Compound & Symmetry & Functional & Energy of formation [eV per atom] \\
\hline
monoclinic Ba2Zn2SeS3 & Pm, #6 & GGA-PBEsol & -1.35 \\